When the (O_{S}–Cl_{S}) defect complex in 2H-MoS2 (2H structure, cell fixed at measured values, net charge +1, local symmetry C_3v) is calculated with r2SCAN, the mean O–Mo distance (defect O to 3 Mo neighbours) is 2.050 Å and the total spin moment m_spin is 0 μB.